Mn2Co3In (space group P-3m1, no. 164) by LDA → density of states within about 0.4 eV of the Fermi level 0.871 states/eV per atom, spin polarisation near the Fermi level 52.29 %, largest spin moment on one atom 2.734 μB
matlockite-type PbFBr by DD-r2SCANH → calculated smallest direct gap 4.188 eV